Calculated properties

Measurements on unstrained BeTe (F-43m) find a band gap of 2.8 eV (indirect). Within HSE06@PBE, wurtzite beryllium telluride (-3.6% biaxial strain parallel to (0001)) is found to have a calculated band gap of 2.47 eV.
Within WC, hexagonal Mg3Au [P-6m2, No. 187] is found to have a calculated band gap of 0.00 eV.
hexagonal Fe3Li2TeO8 [P63mc, No. 186] was studied in PBEsol, where its density of states within about 0.4 eV of the Fermi level equals 0.558 states/eV per atom, its spin polarisation near the Fermi level equals -31.06 % and its largest spin moment on one atom equals 3.524 μB.
orthorhombic Zn4NiMn3 [Cmmm, No. 65] was studied in SevenNet-l3i5 (machine-learned potential) (remark: without LO-TO splitting), where its highest zone-center phonon equals 283 cm-1.